Formula  System  Functional  Remark  avg. Bader partial charge, added H on 1 O [e]  Average H-O distance for added H with 1 bonded O neighbors [Å]
initially bare amorphous HfO2, after adsorbing 5.0 HBr per nm²  1.20 nm² cell  r²SCAN+rVV10  a rebuilt layer, which a real surface needn't reach; one patch of a glass that a learned potential made  0.62  0.976